Simulation summary

TPSS run on Ca2Pd5PtAl4 in Cmmm (remark: doubtful: it includes the strain energy of another functional's geometry) finished: energy of mixing from CaPt3Al2 and CaPd3Al2 in the P6/mmm structure = -4.692 meV/atom
hybrid DFT (HSE06) run on Gd₃Cu₃Sb₄ in I4̄3d, cubic, antimony-site silicon (SiSb), 1 out of 16 finished: net spin moment of the cell = 83 μB, largest spin moment on one atom = 6.894 μB
hybrid DFT (HSE06) run on Pt₂Pd₅ in C2/m, monoclinic finished: calculated band gap = 0.00 eV
rVV10 run on Ir₃Co₁₁ in P6̄m2, hexagonal finished: density of states within about 0.4 eV of the Fermi level = 1.208 states/eV per atom, spin polarisation near the Fermi level = -20.21 %, largest spin moment on one atom = 1.621 μB